compound  symmetry  functional  energy of formation [eV per atom]  experimental value
monoclinic HfO2  P21/c  r2SCAN+rVV10  -3.86  formation enthalpy -1144.7 kJ/mol (monoclinic, 298 K)